DFT results

Measurements on unstrained Li3N (P6/mmm) find a band gap of 2.2 eV (300 K). Calculations on Li3N (Pm-3m) (+3% uniaxial strain along [001], other dimensions held) with r2SCAN0 yield a calculated bandgap of 2.54 eV.
As measured, RuP4 (r, CdP4 type, P21/c) has a band gap of 0.38 eV (powder, 300 to 500 K, thermal gap, twice the resistivity activation energy, resistivity vs temperature). With r²SCAN, we obtain for ruthenium tetraphosphide (RuP4) (C2221, #20) a calculated bandgap of 0.95 eV.
Calculations on CaAgSi3 (I4mm, #107) with N12 yield a calculated bandgap of 0.00 eV.
With HSE, we obtain for Mg4NiRh (P2/m, #10) a calculated bandgap of 0.00 eV.
Calculations on Zr4RuAlN2 (P-6m2, #187) with LDA yield a calculated bandgap of 0.00 eV.
With HSE06+D3(BJ), we obtain for Mo3S4SeTe (Cm, #8) a calculated bandgap of 1.35 eV.
With HSE, we obtain for NbMoB2 (Pmc21, #26) a calculated bandgap of 0.00 eV.
Calculations on CuNi4Al5 (P4/mmm, #123) with LDA yield a calculated bandgap of 0.00 eV.